Calculated properties

a mean-field microkinetic model on r²SCAN+rVV10//rev-vdW-DF2 (worse than guessing on published processes) run on thermal ALD of Mo on Mo(321) from MoO2Br2, then NH3, doses: 10 Pa for 2 s then 100 Pa for 10 s, with 5 s purges (remark: this model missed its lab check; every site acts as a step edge in the model; saturation is unsure, as dense layers rebuild the surface; no growth of Mo, with solid MoO2 favoured; that may be false, as this functional puts deposition too far uphill) finished: net Mo growth per cycle at 100 °C = 0.00 atoms/nm², net Mo growth per cycle at 300 °C = 0.00 atoms/nm², net Mo growth per cycle at 400 °C = 0.00 atoms/nm²
harmonic transition-state theory on rev-vdW-DF2 run on formation of Al(CH3CH(CH2)CH3)* and Cl* from Al(CH3CH(CH2)CH3)Cl* on the Al-terminated (100) facet of RuAl (remark: this method missed its lab check on barriers) finished: log10 k_f(200 °C) in s⁻¹ = 7.0, log10 k_f(300 °C) in s⁻¹ = 8.0, log10 k_f(400 °C) in s⁻¹ = 8.8, base-10 logarithm of the per-site reverse rate constant in s⁻¹ at 300 °C and unit coverages = 11.3
DFT (LDA) run on B and Lu co-doped wurtzite AlN (16.7% and 16.7% of cation sites, respectively), stress-free, one quasi-random Al32B8Lu8N48 cell, single domain (remark: not checked against measurements) finished: C11 = 301 GPa, C12 = 139 GPa, C13 = 124 GPa, C33 = 287 GPa, C44 = 103 GPa
DD-RSH-CAM run on 3R-MoS2 (R3m), Cu on Mo's site (remark: this method missed its lab check on levels) finished: 0–0 transition energy for electron capture starting from charge state 0 = 1.13 eV, d_FC (electron capture, initial charge state 0) = 0.05 eV, peak photon energy emitted if electron capture by the 0 charge state is radiative = 1.09 eV, spectral width of the emission at T = 300 K (e⁻ capture, initial q = 0) = 0.12 eV
ωB97M-V//ωB97X-D3(BJ) run on the gas-phase dissociative ionization e⁻ + CuF(dmap) → CuF⁺ + dmap + 2 e⁻, dmap: 1-dimethylamino-2-propoxo (remark: not checked against measurements) finished: thermochemical threshold at 0 K = 13.75 eV
HSE06 on r²SCAN geometries run on amorphous ternary oxide containing gallium and zinc in a mole ratio of 5 to 1, Ga atom (neighbours O at 1.90, 1.90, 1.94, 1.95 and 2.00 Å; nearest metal Ga at 2.98 Å; 4.97 Å from the defect) at an O vacancy (charge +1; the missing O was bonded to 1 Ga and 2 Zn; nearest metals Ga at 1.9 Å, Zn at 2.3 Å, Zn at 2.5 Å, Ga at 3.3 Å and Ga at 3.5 Å) (remark: not checked against measurements; a learned potential made the glass; this method's Ga and In couplings were 30 to 70% too small in two measured radicals; the isotropic part lacks core polarization; this form is never the stable one in HSE06) finished: ⁶⁹Ga isotropic HFC constant = 68.4 MHz, ⁶⁹Ga hyperfine tensor principal component with the smallest absolute value = 66.0 MHz, ⁶⁹Ga HFC tensor principal value of intermediate magnitude = 66.3 MHz, largest-magnitude principal component of the gallium-69 hyperfine interaction = 72.9 MHz
r²SCAN with semicore states run on underdense amorphous InGaZnO4 of density 4.75 g/cm³, O atom (bonded to 2 In, 1 Ga and 1 Zn at 1.82 to 2.54 Å), defect-free, quenched sample 4 (remark: such values missed their lab check; a learned potential made the glass) finished: electric quadrupole coupling constant C_Q of the O-17 nucleus = 4.36 MHz
rev-vdW-DF2 run on hexagonal Mg (No. 194) finished: cohesive energy (E_coh) = 1.37 eV per atom; vs measured: Mg (hexagonal, P63/mmc): cohesive energy 1.51 eV per atom
optB88-vdW//r²SCAN+rVV10 run on amorphous SiO2 with 4.1 OH per nm², tricarbonyl(cycloheptatriene)molybdenum adsorbed, 1.45 nm² cell (remark: not checked against measurements; one patch of a glass that a learned potential made; the slab has a lower form) finished: adsorption energy of the intact molecule, negative when bound = -1.39 eV
DD-RSH-CAM run on monoclinic ZrO2, C interstitial (remark: a further charge may be stable; a lower state may be missing; this method missed its lab check) finished: most positive stable charge = 4 e, q_min (lowest stable charge state) = 0.00 e
LC-ωPBE-D3(BJ)/SMD//B3LYP-D4 with no outer waters and a literature proton hydration energy run on aqueous half-reaction [Co(H2PO4)(H2O)5]²⁺ + e⁻ ⇌ [Co(H2PO4)(H2O)5]⁺, ligand, in any protonation state: phosphate (remark: the same calculation in ωB97M-V/SMD missed its lab check; the method's mean absolute error on like measurements is 0.44 V) finished: standard reduction potential vs. SHE = 2.32 V
HSE06 ΔSCF run on HfO2/Ge(001), O atom (bonded to 1 Ge at 1.74 Å and 2 Hf at 2.18 to 2.20 Å; 1.1 Å into the amorphous HfO2 from the interface) in a stack (remark: atoms' shifts narrowly missed their lab check; one small model of the interface) finished: ΔBE(O 1s) vs. the amorphous HfO2 interior mean = 0.78 eV
r²SCAN with HSE06 band edges run on hexagonal La2O3 (P-3m1), interstitial Cu, in the growth that favours it most, with chemical potentials relative to the elements of 0 eV for Cu (remark: a lower state may be missing; not checked against measurements) finished: E_f(q = +3, E_F = E_VBM) = -2.41 eV, E_f(q = +2, E_F = E_VBM) = -1.29 eV, E_f(q = +1, E_F = E_VBM) = 0.10 eV, E_f(q = 0, E_F = E_VBM) = 4.24 eV, E_f(q = -1, E_F = E_VBM) = 8.10 eV, midgap formation energy = 2.75 eV
rev-vdW-DF2 run on chain-C6 adsorbed on Ni/Si-terminated NiSi(111), chain-C6: a chain of bare carbon atoms (remark: the surface itself rearranges) finished: q_ads (Bader) = -4.74 e, Δφ on adsorption at 1.16 nm² per adsorbate = -0.14 eV, ω_max of the adsorbate (harmonic) = 1650 cm-1
ωB97X-D3(BJ) run on gaseous Hf(NCO)2⁺, doublet, cation of: bis(isocyanato)hafnium finished: E_ZPE = 0.727 eV, lowest harmonic wavenumber ν̃_min = 31 cm-1, highest harmonic vibrational frequency = 2382 cm-1
r²SCAN+rVV10 run on freestanding HfO2 membrane with (111) faces and 5 cation layers, derived from the polar oIII polymorph (Pca2_1), polar axis c, at -1.5% biaxial strain, with 1 × (OH⁻ added on the positive face and H⁺ added on the negative face) per 44 Å² cell (remark: not checked against measurements; sensitive to the arrangement of H; the k-mesh can miss a band edge) finished: ionization energy (IE) of the surface toward which the polarization points = 6.56 eV, VBM depth below the vacuum level of the negative polar face = 6.25 eV, electron affinity E_vac − E_C on the side with positive bound polarization charge = 2.01 eV, electron affinity (EA) on the face with negative polarisation charge = 1.70 eV, calculated energy band gap (counting any surface states) = 4.55 eV
BEEF-vdW on rescaled rev-vdW-DF2 geometries run on Al3Ta(110) slab with one W atom substituted at the Ta site 4.0 Å below its Al-terminated surface (remark: the same calculation in rev-vdW-DF2 missed its lab check on pure metals) finished: E_f(W_Ta) with respect to solid W and Ta = 0.59 eV
DFT (r2SCAN) run on cubic Si (No. 227), in biaxial tension in (111), equal strains in the plane, free along its normal (remark: on a k-mesh that may miss the band edges) finished: calculated bandgap under a biaxial strain of 22% = 0.00 eV, calculated bandgap under a biaxial strain of 24% = 0.00 eV
DFT (r2SCAN) run on amorphous ternary oxide containing indium and zinc in a mole ratio of 5 to 1, In atom (bonded to 5 O; 3.08 Å from the defect) at an O vacancy (charge 0; the missing O was bonded to 3 In; nearest metals In at 1.9 Å, In at 2.5 Å, In at 2.5 Å, In at 3.1 Å and In at 3.3 Å) (remark: such values missed their lab check, which had only other elements; a learned potential made the glass; it may ionize in a larger cell) finished: C_Q (e²qQ/h) of ¹¹⁵In = 210 MHz, electric-field-gradient (EFG) asymmetry η = 0.39
transition-state theory on r²SCAN-D4//PBE0-D3(BJ) run on gas-phase reaction Mo(OiPr)6 → Mo(OH)(OiPr)5 + propene (remark: not checked against measurements) finished: log10 k∞ (s⁻¹) at 200 °C = -10.6, log10 k∞ (s⁻¹) at 300 °C = -6.3, log10 k∞ (s⁻¹) at 400 °C = -3.3
r²SCAN+rVV10 run on antipolar orthorhombic (Pbca) ZrO2 with Al on 6.25% of the cation sites and F on 3.12% of the anion sites, stress-free, one quasi-random Zr30Al2O62F2 cell finished: F effective coordination number = 1.6, average bond length l_av of F = 1.979 Å
r²SCAN+rVV10 run on Be-doped wurtzite ZnO with Be on 33.3% of cation sites, stress-free, one quasi-random Zn32Be16O48 cell, single domain (remark: not checked against measurements) finished: C11 = 250 GPa, C12 = 129 GPa, C13 = 117 GPa, C33 = 260 GPa, C44 = 56 GPa
DD-r²SCAN run on monoclinic Ga2O3, N replacing O paired with Si replacing Ga, in its lowest form at each charge (remark: not checked against measurements) finished: lowest principal value of the force dipole tensor at defect charge q = 0 (positive when it dilates the crystal) = -6.2 eV, intermediate eigenvalue of the elastic dipole tensor in charge state 0 (positive for lattice expansion) = -5.3 eV, largest eigenvalue of the defect force-dipole tensor at charge 0 (positive when the defect expands the lattice) = -1.1 eV
r²SCAN+rVV10 run on free-standing (001) slab of antipolar orthorhombic (Pbca) Hf0.5Zr0.5O2 with 5 cation layers, indexed on a 10.0 × 5.2 × 5.1 Å cell, Hf and Zr in alternate planes, bare (remark: not checked against measurements) finished: avg. bond length of surface O (CN = 2) = 2.00 Å, mean Bader charge q_B of μ_2-O at the surface = -1.26 e, avg. bond length of surface O (CN = 3) = 2.13 Å, mean Bader charge q_B of μ_3-O at the surface = -1.32 e, avg. bond length of surface O (CN = 4) = 2.24 Å, mean Bader charge q_B of μ_4-O at the surface = -1.36 e